Q: What does r2SCAN meta-GGA give for the point defect Ni_Hf in monoclinic hafnium(IV) oxide (total spin moment of 2 μB in the +2 charge state and 1 μB in the +1 charge state) (remark: the same atoms are lower as another defect; one charge would lose its carrier to a band; the host also self-traps holes; such energies were too low in their lab check)?
A: The Franck-Condon photoionization energy for hole release from charge +2 is 0.39 eV.